DD-RSH-CAM run on rhombohedral yttrium oxyfluoride, As substituting for O finished: nearest-neighbour distance d_NN of As (neighbour: O), charge +7 = 1.71 Å, off-centre displacement of the As atom at charge +7 = 2.55 Å, nearest-neighbour distance d_NN of As (neighbour: O), charge +5 = 1.74 Å, off-centre displacement of the As atom at charge +5 = 2.48 Å, nearest-neighbour distance d_NN of As (neighbour: O), charge +3 = 1.82 Å, off-centre displacement of the As atom at charge +3 = 2.77 Å